Computed values

GGA-PBE predicts that Sr2RuSnO6 (#87) (-1% (100) biaxial strain) (remark: not the ground state) has a lattice constant c of 8.113 Å, a density of 6.244 g/cm³, a mean distance to the nearest neighbour of 2.123 Å, a shortest distance from Ru to its first shell of neighbours of 1.968 Å, a longest distance from Ru to its first shell of neighbours of 2.038 Å and a strain normal to the (100) plane of 0.937 %.
GGA-PBEsol predicts that Cd2Zn3S3Te2 (#160) (-1% (11-20) biaxial strain) has a lattice constant c of 50.58 Å, a density of 5.229 g/cm³, a mean distance to the nearest neighbour of 2.424 Å, a shortest distance from Cd to its first shell of neighbours of 2.483 Å, a longest distance from Cd to its first shell of neighbours of 2.776 Å and a strain normal to the (11-20) plane of 1.051 %.
PBE+D3(BJ) predicts that AlBAs2 (#187) (remark: doubtful) has a lattice constant c of 27.71 Å.
r²SCAN gives Ta5W2C7 (R-3m) (+2% uniaxial strain along [1-100]) a lattice constant c of 53.43 Å, a density of 14.63 g/cm³, a mean distance to the nearest neighbour of 2.205 Å, a shortest distance from C to its first shell of neighbours of 2.162 Å, a longest distance from C to its first shell of neighbours of 2.278 Å and a mean transverse strain of -0.540 %.